Task: estimate the r2SCAN result for Sc4RhAg2In (R-3m, #166).
Answer: shear modulus 34.6 GPa, Young's modulus 92.6 GPa, Poisson ratio 0.34, density 6.48 g/cm³, hydrostatic bulk modulus 94.9 GPa and universal anisotropy index 0.52

Task: estimate the r2SCAN+SOC result for Ca(OH)Br (C2/m).
Answer: r2SCAN gap with the coupling 5.28 eV

Task: estimate the r2SCAN result for Ag2PF6 (C2/c, #15).
Answer: electrons per atom (filled shells, Ag 4d) 9.9, band centre from the Fermi level (filled shells, Ag 4d) -3.21 eV, electrons per atom (filled shells, P 3p) 0.8, band centre from the Fermi level (filled shells, P 3p) -8.95 eV, electrons per atom (filled shells, F 2p) 5.5 and band centre from the Fermi level (filled shells, F 2p) -5.81 eV

Task: estimate the r2SCAN+rVV10 result for La3SbN (P4/mbm, #127).
Answer: shear modulus 38.2 GPa, Young's modulus 99.0 GPa, Poisson ratio 0.29, density 7.09 g/cm³, hydrostatic bulk modulus 80.4 GPa and universal anisotropy index 0.05

Task: estimate the r2SCAN result for AgIn4SnS8 (R3m).
Answer: reflectance (450 nm) 27 %, reflectance (550 nm) 22 %, reflectance (633 nm) 20 % and reflectance (650 nm) 20 %

Task: estimate the r2SCAN result for ZrTiFe (Imma).
Answer: elastic constant (C11) 214 GPa, elastic constant (C12) 66.5 GPa, elastic constant (C13) 62.2 GPa, elastic constant (C22) 184 GPa, elastic constant (C23) 97.1 GPa and elastic constant (C33) 140 GPa

Q: What does r2SCAN give for layered antiperovskite Li7O2Br3 (I4/mmm)?
A: The electron mass (in the ab plane) is 0.47 m_e and the electron mass (along c) is 0.51 m_e.

Q: What does r2SCAN give for Sc4AgInAl2 (R-3m, #166)?
A: The nearest neighbours (Sc–Ag) is 2.92 Å, the nearest neighbours (Sc–Al) is 2.92 Å and the nearest neighbours (Sc–In) is 3.00 Å.